hexagonal AlVC$_2$ [P6$_3$mc], (10$\bar{1}$0)-oriented surface, t$_{film}$ = 8.6 Å; PBEsol; avg. NN distance r$_{NN}$: 1.933 Å; film thickness measured between the outermost atomic centers: 7.342 Å; min. internuclear distance: 1.855 Å
orthorhombic TaNbB$_2$ [Amm2], (010)-oriented surface, t$_{film}$ = 9.8 Å; PBEsol; avg. NN distance r$_{NN}$: 2.082 Å; film thickness measured between the outermost atomic centers: 8.000 Å; min. internuclear distance: 1.783 Å
NbIrGe [Pnma], (001) surface, 3.7 Å film; PBE; avg. NN distance r$_{NN}$: 2.571 Å; film thickness measured between the outermost atomic centers: 2.731 Å; min. internuclear distance: 2.549 Å
In$_8$Se$_4$Te$_3$S, ultrathin sheet; PBE; avg. NN distance r$_{NN}$: 2.696 Å; out-of-plane distance between the outermost atoms: 5.548 Å; length of lattice vector a: 8.315 Å; average distance between S and its 3 nearest neighbours: 2.567 Å; average distance between Te and its 3 nearest neighbours: 2.842 Å
Sn2GeTe5Se, sheet; r2SCAN; avg. NN distance r$_{NN}$: 2.806 Å; out-of-plane distance between the outermost atoms: 3.577 Å; length of lattice vector a: 3.992 Å; b-axis lattice constant: 20.71 Å; average distance between Se and its 3 nearest neighbours: 2.689 Å; average distance between Te and its 3 nearest neighbours: 2.905 Å
orthorhombic NiNb$_2$S$_5$ [Cmcm], ultrathin sheet, 1 monolayer; PBE+D3(BJ); avg. NN distance r$_{NN}$: 2.338 Å; out-of-plane distance between the outermost atoms: 4.067 Å; length of lattice vector a: 3.358 Å; b-axis lattice constant: 15.03 Å
Hg2Zn3S4Se [R3m], (11-20) surface, 7.9 Å film; r2SCAN; avg. NN distance r$_{NN}$: 2.357 Å; film thickness measured between the outermost atomic centers: 6.813 Å; min. internuclear distance: 2.253 Å
K2NiF4-type Ba$_2$ZrS$_4$, (100)-oriented surface, t$_{film}$ = 12.3 Å; PBEsol; avg. NN distance r$_{NN}$: 2.658 Å; film thickness measured between the outermost atomic centers: 10.46 Å; min. internuclear distance: 2.389 Å
rhombohedral RuNi [R$\bar{3}$m], (11$\bar{2}$0)-oriented surface, t$_{film}$ = 6.5 Å; r2SCAN; avg. NN distance r$_{NN}$: 2.464 Å; film thickness measured between the outermost atomic centers: 4.962 Å; min. internuclear distance: 2.429 Å
L12 Ni$_3$Fe, (111)-oriented surface, t$_{film}$ = 4.0 Å; PBEsol; avg. NN distance r$_{NN}$: 2.385 Å; film thickness measured between the outermost atomic centers: 1.951 Å; min. internuclear distance: 2.385 Å
tetragonal MoNi [P4/mmm], (110)-oriented surface, t$_{film}$ = 5.5 Å; PBEsol; avg. NN distance r$_{NN}$: 2.529 Å; film thickness measured between the outermost atomic centers: 3.606 Å; min. internuclear distance: 2.498 Å
tetragonal YSc$_2$InN$_4$ [I$\bar{4}$m2], (100)-oriented surface, t$_{film}$ = 4.6 Å; PBEsol; avg. NN distance r$_{NN}$: 2.166 Å; film thickness measured between the outermost atomic centers: 2.684 Å; min. internuclear distance: 2.084 Å
rhombohedral Cs$_2$FI [R$\bar{3}$m], (11$\bar{2}$0)-oriented surface, t$_{film}$ = 7.2 Å; PBE; avg. NN distance r$_{NN}$: 3.147 Å; film thickness measured between the outermost atomic centers: 5.870 Å; min. internuclear distance: 2.830 Å
In, (110)-oriented film, t ≈ 15 Å, outermost In atoms replaced with Al; PBE; avg. NN distance r$_{NN}$: 3.148 Å; out-of-plane distance between the outermost atoms: 11.29 Å; nearest-neighbor distance between a substituted site and the rest of the film: 3.059 Å
alpha-TiO [C2/m], (100) surface, 16.7 Å film; PBEsol; avg. NN distance r$_{NN}$: 2.019 Å; film thickness measured between the outermost atomic centers: 14.83 Å; min. internuclear distance: 1.950 Å
rhombohedral Ga$_2$TeSe [R$\bar{3}$m], (11$\bar{2}$0)-oriented surface, t$_{film}$ = 7.9 Å; PBEsol; avg. NN distance r$_{NN}$: 2.632 Å; film thickness measured between the outermost atomic centers: 6.927 Å; min. internuclear distance: 2.581 Å